Simulation summary

[PBEsol] Ba3SrAu2O [P1] (remark: doubtful): energy difference ΔE with respect to the Immm ordered configuration = 8.942 meV per atom
[LDA] Li₂RuO₃ [C2/m], C2 order with 50% unlike pairs (remark: doubtful: it includes the strain energy of another functional's geometry): energy difference ΔE with respect to the Immm ordered configuration = -27.89 meV per atom
[HSEsol] Fe9Al2Ga [C2/m], C2/m order (remark: doubtful: it includes the strain energy of another functional's geometry): energy difference ΔE with respect to the Immm ordered configuration = -1.092 meV per atom
[r²SCAN] CaMg₂CdTe₃Se [P1]: energy difference ΔE with respect to the Immm ordered configuration = -0.976 meV per atom